Simulation summary

In3Se2S, sheet, +1% biaxial strain in its plane
functional: HSE06@PBE
remark: doubtful
electron affinity: 4.39 eV

AlVSe4 in I-4, biaxially strained by +1.2% in the (001) plane
functional: DFT (PBEsol)
mean atomic volume: 25.5 Å³ per atom

FePtGe2 in P2_1, biaxially strained by -2.4% in the (001) plane
functional: DFT (PBE)
net magnetic moment μ: 0.00 μ_B/atom

ordered GaP0.4As0.6 in I-4m2, biaxially strained by -1.6% in the (001) plane
functional: GFN1-xTB (tight binding)
E_strain: 3.629 meV/atom
mean in-plane stress σ∥ (positive = tensile): -1.599 GPa